According to r2SCAN+rVV10 with HSE06 band edges, the LaSb(100)/cubic ZrO2(111) interface (remark: this method failed a lab check: a barrier's change between two metals on one substrate) has an electron barrier of 0.88 eV and a hole barrier of 4.11 eV.
According to r2SCAN with HSE06 band edges, the NbRh3/SiGe(001) interface (remark: this method failed its lab check) has an electron barrier of 0.73 eV and a hole barrier of 0.30 eV.
According to r2SCAN+rVV10 with HSE06 band edges, the δ-NbN(100)/hexagonal Si3N4(10-10) interface (remark: this method failed a lab check: a barrier's change between two metals on one substrate) has an electron barrier of 3.54 eV and a hole barrier of 2.25 eV.
At the r2SCAN with HSE06 band edges level, WRh3 on AlN(000-1) (remark: this method failed its lab check) shows an electron barrier of 2.53 eV and a hole barrier of 3.08 eV.
At the r2SCAN+rVV10 with HSE06 band edges level, the hexagonal NbN(10-10)/ZnSe(110) interface (remark: this method failed a lab check: a barrier's change between two metals on one substrate) shows an electron barrier of 1.92 eV and a hole barrier of 0.43 eV.
According to r2SCAN+rVV10 with HSE06 band edges, the Sn(101)/TaVO5(010) interface (remark: this method failed a lab check: a barrier's change between two metals on one substrate) has an electron barrier of 0.02 eV and a hole barrier of 3.48 eV.
According to r2SCAN+rVV10 with HSE06 band edges, I41md NbP(001) on F-43m GaN(110) (remark: this method failed a lab check: a barrier's change between two metals on one substrate) has an electron barrier of 0.94 eV and a hole barrier of 2.07 eV.
At the r2SCAN+rVV10 with HSE06 band edges level, the Li(110)/CaMgC2O6(10-14) interface (remark: this method failed a lab check: a barrier's change between two metals on one substrate) shows an electron barrier of 1.32 eV and a hole barrier of 5.88 eV.
According to r2SCAN+rVV10 with HSE06 band edges, monolayer ZrS3 on Ru(0001) (remark: the sheet didn't stay whole; this method failed a lab check: a barrier's change between two contacts, against spectra) has an electron barrier of 0.302 eV and a hole barrier of 1.722 eV.
According to r2SCAN with HSE06 band edges, YB2 on Ge(111) (remark: this method failed its lab check) has an electron barrier of 0.69 eV and a hole barrier of -0.03 eV.
At the r2SCAN with HSE06 band edges level, the IrSi/Si(001) interface, with segregated Ge (remark: this method failed its lab check) shows an electron barrier of 0.65 eV and a hole barrier of 0.47 eV.
At the r2SCAN with HSE06 band edges level, the Hf2Ga3/GaAs(001) interface (remark: this method failed its lab check) shows an electron barrier of 0.53 eV and a hole barrier of 0.69 eV.
According to r2SCAN+rVV10 with HSE06 band edges, monolayer ZrNCl/TaN(100) (remark: this method failed a lab check: a barrier's change between two contacts, against spectra) has an electron barrier of -0.181 eV and a hole barrier of 3.063 eV.
At the r2SCAN+rVV10 with HSE06 band edges level, the CuAl2(101)/La2SiO5(10-1) interface (remark: this method failed a lab check: a barrier's change between two metals on one substrate) shows an electron barrier of 1.71 eV and a hole barrier of 4.53 eV.
According to r2SCAN+rVV10 with HSE06 band edges, Au(111) bonded to NaF(001) (rock salt structure) has an electron barrier of 5.02 eV.
At the r2SCAN+rVV10 with HSE06 band edges level, Pm-3m Ti3AlN(110) on P21/c SrBiO3(010) (remark: this method failed a lab check: a barrier's change between two metals on one substrate) shows an electron barrier of -0.20 eV and a hole barrier of 1.29 eV.
At the r2SCAN with HSE06 band edges level, CoGa on ZnO(000-1) (remark: this method failed its lab check) shows an electron barrier of 0.23 eV and a hole barrier of 2.27 eV.
According to r2SCAN+rVV10 with HSE06 band edges, P42/n Hf3Ge(110) on F-43m SiC(110) (remark: this method failed a lab check: a barrier's change between two metals on one substrate) has an electron barrier of 0.50 eV and a hole barrier of 1.72 eV.
According to r2SCAN with HSE06 band edges, the Zr2Rh/AlGaN2(0001) interface (remark: this method failed its lab check) has an electron barrier of 1.08 eV and a hole barrier of 3.11 eV.
At the r2SCAN+rVV10 with HSE06 band edges level, the FeNi(101)/Cs2O(0001) interface (remark: this method failed a lab check: a barrier's change between two metals on one substrate) shows an electron barrier of 1.66 eV and a hole barrier of 0.61 eV.
According to hybrid DFT (HSE06), substitutional Al on the Ge site at the NiGe(212)/Ge(001) interface (1.55 × 10¹⁴ atoms per square centimeter) (remark: an idealized interface; the same calculation in r2SCAN failed its lab check) has an electron barrier of 0.64 eV and a hole barrier of 0.10 eV.
At the r2SCAN+rVV10 with HSE06 band edges level, the TiC(100)/CaTiO3(001) interface (remark: this method failed a lab check: a barrier's change between two metals on one substrate) shows an electron barrier of 0.42 eV and a hole barrier of 3.51 eV.
According to r2SCAN with HSE06 band edges, the ZrNi2Si2/CdSe(0001) interface (remark: this method failed its lab check) has an electron barrier of -0.46 eV and a hole barrier of 1.87 eV.
According to r2SCAN+rVV10 with HSE06 band edges, C2/m CoGe(001) on I-4 Cu2ZnSnSe4(001) (remark: this method failed a lab check: a barrier's change between two metals on one substrate) has an electron barrier of 0.09 eV and a hole barrier of 0.67 eV.